crystal; space group; case; theory; electron mobility μn in the solar cell [cm²/Vs]; hole mobility μp in the solar cell [cm²/Vs]
Ba4Sb2Te; I-42d; light: 638, lifetime: 1, gap: HSE06, bands: semilocal; AMSET (on r2SCAN's bands); 20.5; 35.1